Computed values

1. Sr5Se4Te (001) (space group I4/m, #87), t_film = 9.4 Å: GGA-PBEsol surface energy 0.37 J/m²
2. SnPd5 (space group Cmmm, #65), neutral Pd-site vacancy (V_{Pd}) (site 3 of 3), 36-atom supercell, Pd-rich conditions: PET-OMat-S (machine-learned potential) formation energy 1.16 eV
3. Ba4SbTe2Cl (100) (space group I4/mmm, #139), t_film = 13.7 Å: DFT-LDA (remark: doubtful: it includes the strain energy of another functional's geometry) surface energy 0.34 J/m²
4. Ti3NTe (space group Cmcm, #63), Zr incorporated on the Ti sublattice (Zr_{Ti}) (site 2 of 2), on 1 of 18 sublattice sites: optB88-vdW density of states within about 0.4 eV of the Fermi level 0.721 states/eV per atom